Calculated properties

crystal & symmetry & system & functional & remark & theoretical electronic band gap [eV] \\
\hline
alpha-C$_3$Mg$_2$ & - & - & HSE06 & - & 2.5 \\
MgCrFe2B4 & Pmmm & - & PBEsol & - & 0.0 \\
tetragonal CoPd$_4$Zn & No. 123 & at 12 GPa & HSE06 & - & 0.0 \\
trigonal HgMg$_2$MnTe$_4$ & No. 156 & - & SCAN & not the ground state & 0.6 \\
C15 Cr$_2$Ti & - & +2.4% uniaxial strain along [111], other dimensions held & PBEsol & - & 0.0 \\
rhombohedral C$_3$GeSi$_3$ & No. 160 & - & PBEsol & - & 0.0 \\
monoclinic CGe$_3$Si$_2$ & No. 8 & - & GFN1-xTB (tight binding) & doubtful: so small a gap may close between the k-points & 0.0 \\
tetragonal Ag$_2$CaS$_4$ & No. 88 & - & PBEsol & doubtful: the gap is so narrow that the bands may be crossed or inverted & 0.0 \\